## Co2Si3 (Pcca)
r2SCAN results
current spin polarization P (majority minus minority): 0.00 %
lowest intraband plasma frequency over all polarization directions: 2.71 eV
ωp (maximum over directions): 4.11 eV
resistivity–MFP product: 17.6 10⁻¹⁶ Ω m²
ρ × λ (best axis): 13.4 10⁻¹⁶ Ω m²
resistivity scaling figure of merit ρ0 × λ (worst axis): 22.6 10⁻¹⁶ Ω m²

## TlHfSe2 (P-3m1)
r²SCAN+rVV10 results
current spin polarization P (majority minus minority): 0.00 %
r.m.s. velocity on the Fermi surface: 5.67 10⁵ m/s
lowest intraband plasma frequency over all polarization directions: 2.73 eV
resistivity–MFP product: 20.9 10⁻¹⁶ Ω m²
ρ × λ (best axis): 17.4 10⁻¹⁶ Ω m²
resistivity scaling figure of merit ρ0 × λ (worst axis): 35.0 10⁻¹⁶ Ω m²

## Ti5As3 (Pnma)
r2SCAN results
current spin polarization P (majority minus minority): 0.00 %
lowest intraband plasma frequency over all polarization directions: 1.62 eV
ωp (maximum over directions): 1.64 eV
resistivity–MFP product: 30.1 10⁻¹⁶ Ω m²
ρ × λ (best axis): 28.1 10⁻¹⁶ Ω m²
resistivity scaling figure of merit ρ0 × λ (worst axis): 31.8 10⁻¹⁶ Ω m²

## Sr3Ag11 (Immm)
r2SCAN results
current spin polarization P (majority minus minority): 0.00 %
lowest intraband plasma frequency over all polarization directions: 4.59 eV
ωp (maximum over directions): 5.22 eV
resistivity–MFP product: 17.8 10⁻¹⁶ Ω m²
ρ × λ (best axis): 15.5 10⁻¹⁶ Ω m²
resistivity scaling figure of merit ρ0 × λ (worst axis): 19.5 10⁻¹⁶ Ω m²

## Rh4SnSb (Cmcm)
r2SCAN results
current spin polarization P (majority minus minority): 0.00 %
lowest intraband plasma frequency over all polarization directions: 2.27 eV
ωp (maximum over directions): 3.66 eV
resistivity–MFP product: 17.2 10⁻¹⁶ Ω m²
ρ × λ (best axis): 13.6 10⁻¹⁶ Ω m²
resistivity scaling figure of merit ρ0 × λ (worst axis): 23.1 10⁻¹⁶ Ω m²

## MoP2 (Cmc21)
r²SCAN+rVV10 results
current spin polarization P (majority minus minority): 0.00 %
r.m.s. velocity on the Fermi surface: 3.82 10⁵ m/s
lowest intraband plasma frequency over all polarization directions: 1.83 eV
resistivity–MFP product: 48.3 10⁻¹⁶ Ω m²
ρ × λ (best axis): 34.7 10⁻¹⁶ Ω m²
resistivity scaling figure of merit ρ0 × λ (worst axis): 93.1 10⁻¹⁶ Ω m²

## Na6Ba2Mg (C2/m)
r2SCAN results
current spin polarization P (majority minus minority): 0.00 %
lowest intraband plasma frequency over all polarization directions: 2.34 eV
ωp (maximum over directions): 2.52 eV
resistivity–MFP product: 39.5 10⁻¹⁶ Ω m²
ρ × λ (best axis): 37.0 10⁻¹⁶ Ω m²
resistivity scaling figure of merit ρ0 × λ (worst axis): 42.0 10⁻¹⁶ Ω m²

## Cr3Si-type V3Ge
r2SCAN results
current spin polarization P (majority minus minority): -17 %
lowest intraband plasma frequency over all polarization directions: 3.52 eV
ωp (maximum over directions): 3.52 eV
resistivity–MFP product: 9.5 10⁻¹⁶ Ω m²
ρ × λ (best axis): 9.5 10⁻¹⁶ Ω m²
resistivity scaling figure of merit ρ0 × λ (worst axis): 9.5 10⁻¹⁶ Ω m²

## B1 YS
r²SCAN+rVV10 results
current spin polarization P (majority minus minority): 0.00 %
r.m.s. velocity on the Fermi surface: 9.34 10⁵ m/s
lowest intraband plasma frequency over all polarization directions: 6.99 eV
resistivity–MFP product: 9.9 10⁻¹⁶ Ω m²
ρ × λ (best axis): 9.9 10⁻¹⁶ Ω m²
resistivity scaling figure of merit ρ0 × λ (worst axis): 9.9 10⁻¹⁶ Ω m²

## Ni3PtGa4 (R3)
r2SCAN results
current spin polarization P (majority minus minority): 0.00 %
lowest intraband plasma frequency over all polarization directions: 3.08 eV
ωp (maximum over directions): 3.14 eV
resistivity–MFP product: 21.6 10⁻¹⁶ Ω m²
ρ × λ (best axis): 21.2 10⁻¹⁶ Ω m²
resistivity scaling figure of merit ρ0 × λ (worst axis): 21.9 10⁻¹⁶ Ω m²

## Pd4Cu5Sb (P-1)
r2SCAN results
current spin polarization P (majority minus minority): 0.00 %
lowest intraband plasma frequency over all polarization directions: 3.87 eV
ωp (maximum over directions): 5.99 eV
resistivity–MFP product: 14.5 10⁻¹⁶ Ω m²
ρ × λ (best axis): 10.0 10⁻¹⁶ Ω m²
resistivity scaling figure of merit ρ0 × λ (worst axis): 20.6 10⁻¹⁶ Ω m²

## Ta2AuAl3 (P63/mmc)
r2SCAN results
current spin polarization P (majority minus minority): 0.00 %
lowest intraband plasma frequency over all polarization directions: 2.18 eV
ωp (maximum over directions): 3.46 eV
resistivity–MFP product: 32.2 10⁻¹⁶ Ω m²
ρ × λ (best axis): 19.7 10⁻¹⁶ Ω m²
resistivity scaling figure of merit ρ0 × λ (worst axis): 46.9 10⁻¹⁶ Ω m²

## SrPtSi (P213)
r2SCAN results
current spin polarization P (majority minus minority): 0.00 %
lowest intraband plasma frequency over all polarization directions: 2.78 eV
ωp (maximum over directions): 2.78 eV
resistivity–MFP product: 40.0 10⁻¹⁶ Ω m²
ρ × λ (best axis): 40.0 10⁻¹⁶ Ω m²
resistivity scaling figure of merit ρ0 × λ (worst axis): 40.0 10⁻¹⁶ Ω m²

## Y2OsC2 (Pnma)
r2SCAN results
current spin polarization P (majority minus minority): 0.00 %
lowest intraband plasma frequency over all polarization directions: 2.33 eV
ωp (maximum over directions): 2.37 eV
resistivity–MFP product: 27.2 10⁻¹⁶ Ω m²
ρ × λ (best axis): 25.1 10⁻¹⁶ Ω m²
resistivity scaling figure of merit ρ0 × λ (worst axis): 30.2 10⁻¹⁶ Ω m²

## In2Bi (P63/mmc)
r²SCAN+rVV10 results
current spin polarization P (majority minus minority): 0.00 %
r.m.s. velocity on the Fermi surface: 10.71 10⁵ m/s
lowest intraband plasma frequency over all polarization directions: 6.40 eV
resistivity–MFP product: 13.6 10⁻¹⁶ Ω m²
ρ × λ (best axis): 13.3 10⁻¹⁶ Ω m²
resistivity scaling figure of merit ρ0 × λ (worst axis): 13.8 10⁻¹⁶ Ω m²

## Nb3S2 (Pnma)
r²SCAN+rVV10 results
current spin polarization P (majority minus minority): 0.00 %
r.m.s. velocity on the Fermi surface: 2.97 10⁵ m/s
lowest intraband plasma frequency over all polarization directions: 1.39 eV
resistivity–MFP product: 26.9 10⁻¹⁶ Ω m²
ρ × λ (best axis): 13.3 10⁻¹⁶ Ω m²
resistivity scaling figure of merit ρ0 × λ (worst axis): 74.8 10⁻¹⁶ Ω m²